Calculated properties

## one W ad-atom on W(110) covered by 1.0 ML of pseudomorphic Ta
r2SCAN+rVV10 results
remark: not checked against measurements; the added element's arrangement is assumed
lowest hopping diffusion barrier: 0.606 eV

## a single Pt adatom on bare InP(110)
DFT (PBEsol) results
remark: the same calculation in r2SCAN+rVV10 missed its lab check on barriers; the adatom is metastable, as it's lower once it enters or rearranges the surface; it may sink or react before it hops
lowest hopping diffusion barrier: 0.754 eV
hopping diffusion barrier along the second easiest direction: 1.280 eV

## single Co adatom on the Mo(110) surface alloy with 25 at.% Sn in the outermost layer
RPBE results
remark: not checked against measurements; the added element's arrangement is assumed
lowest hopping diffusion barrier: 0.974 eV

## lone molybdenum adatom on a pseudomorphic Au monolayer film on Ru(0001)
DFT (PBEsol) results
remark: not checked against measurements; the added element's arrangement is assumed
lowest hopping diffusion barrier: 0.039 eV

## single Ru adatom on the Cu(111) surface alloy with 25 at.% W in the outermost layer
RPBE results
remark: not checked against measurements; the adatom is metastable, as it's lower once it enters or rearranges the surface; it may sink or react before it hops; the added element's arrangement is assumed
lowest hopping diffusion barrier: 0.972 eV
activation energy for adatom exchange with a surface atom: 0.758 eV

## single Ru adatom on the Ta(110) surface alloy with 25 at.% Ti in the outermost layer
DFT (PBEsol) results
remark: not checked against measurements; the added element's arrangement is assumed
lowest hopping diffusion barrier: 0.741 eV

## a single Ti adatom on monolayer MoS2
HSE06//r2SCAN+rVV10 results
remark: the same calculation in r2SCAN+rVV10 missed its lab check on barriers; the adatom is metastable, as it's lower once it enters or rearranges the surface; it may sink or react before it hops; functionals disagree on its spin
lowest hopping diffusion barrier: 0.392 eV

## a single Bi adatom on Co(0001)
RPBE results
remark: the same calculation in r2SCAN+rVV10 missed its lab check on barriers
lowest hopping diffusion barrier: 0.026 eV

## isolated Ir adatom on two pseudomorphic Rh layers grown on Ir(111)
r2SCAN+rVV10 results
remark: not checked against measurements; the program warned about an electronic state; functionals disagree on its spin; the slab's magnetism may be an artefact; the added element's arrangement is assumed
lowest hopping diffusion barrier: 0.290 eV

## lone Au ad-atom on Ni(111)
RPBE results
remark: the same calculation in r2SCAN+rVV10 missed its lab check on barriers
lowest hopping diffusion barrier: 0.077 eV

## single Cu atom adsorbed on clean GaN(10-10)
r2SCAN+rVV10 results
remark: this method missed its lab check on barriers; a lower route may have been missed
lowest hopping diffusion barrier: 0.708 eV
hopping diffusion barrier along the second easiest direction: 1.284 eV

## single Mo atom adsorbed on Ti(0001) at a biaxial strain of −1.5%
RPBE results
remark: not checked against measurements; functionals disagree on its spin
lowest hopping diffusion barrier: 0.134 eV

## single W adatom on monolayer h-BN
r2SCAN+rVV10 results
remark: this method missed its lab check on barriers; the search for paths was incomplete
lowest hopping diffusion barrier: 0.015 eV

## lone Fe ad-atom on Ag(111)
DFT (PBEsol) results
remark: the same calculation in r2SCAN+rVV10 missed its lab check on barriers
lowest hopping diffusion barrier: 0.082 eV

## single Co atom adsorbed on clean TiN(111) with Ti as the outermost layer
RPBE results
remark: the same calculation in r2SCAN+rVV10 missed its lab check on barriers; functionals disagree on its spin; the slab's magnetism may be an artefact
lowest hopping diffusion barrier: 0.135 eV

## a single Co adatom on Pt(111)
r2SCAN+rVV10 results
remark: this method missed its lab check on barriers
lowest hopping diffusion barrier: 0.159 eV

## a single Mo adatom on one layer of pseudomorphic Co on Rh(111)
RPBE results
remark: not checked against measurements; the adatom is metastable, as it's lower once it enters or rearranges the surface; it's partly embedded in the top layer; the added element's arrangement is assumed
lowest hopping diffusion barrier: 0.543 eV
activation energy for adatom exchange with a surface atom: 0.497 eV

## a single Ni adatom on bare NiSi(010), in the setting Pnma, whose b is the shortest axis
r2SCAN+rVV10 results
remark: this method missed its lab check on barriers; the thin slab distorts; the surface is metastable, as it has a lower form
lowest hopping diffusion barrier: 1.276 eV
hopping diffusion barrier along the second easiest direction: 2.328 eV

## single Ir atom adsorbed on clean MgO(100)
r2SCAN+rVV10 results
remark: this method missed its lab check on barriers; assumes that the spin changes freely along the path
lowest hopping diffusion barrier: 0.570 eV

## single Ag atom adsorbed on the pristine β-Mo2N(001) surface
RPBE results
remark: the same calculation in r2SCAN+rVV10 missed its lab check on barriers
lowest hopping diffusion barrier: 0.605 eV
hopping diffusion barrier along the second easiest direction: 0.665 eV

## individual Cu adatom on the (2×1) reconstruction of Si(100) with all dimer atoms singly Cl-terminated
rev-vdW-DF2 results
remark: the same calculation in r2SCAN+rVV10 missed its lab check on barriers; the adatom is metastable, as it's lower once it enters or rearranges the surface
lowest hopping diffusion barrier: 0.184 eV